* amorphous HfO2 with 6.7 OH per nm², reaction O-H* + HfCpCl3 → O-Hf(C5H5)Cl2* + HCl (HfCpCl3 = trichloro(cyclopentadienyl)hafnium) at a full inhibitor layer of acetylacetone (enol) (bound by Hacac + OH* → C5H7O2* + H2O; 3.3 per nm²), less one molecule per cell,, 1.19 nm² cell: rev-vdW-DF2//r2SCAN+rVV10 (remark: not checked against measurements; one patch of a glass that a learned potential made; the inhibitors move aside, over an unknown barrier) ΔE_rxn (separated reactants → separated products) 0.55 eV